Simulation summary

* low-density a-InGaZnO4 (ρ = 5.53 g/cm³), H atom (of a hydroxyl; nearest O at 0.976 and 2.21 Å; its O has Ga at 1.88 Å (which has 4 O), Zn at 2.09 Å (4 O), Zn at 2.12 Å (5 O)) at interstitial H (charge +1; as a hydroxyl; nearest metals Ga at 2.3 Å, Zn at 2.6 Å, Zn at 2.7 Å, Ga at 2.9 Å and In at 3.1 Å): LAK on r²SCAN geometries (remark: such values missed their lab check, which had only other elements; a learned potential made the glass) nuclear quadrupole coupling constant C_Q of ²H 0.266 MHz, electric field gradient asymmetry parameter 0.06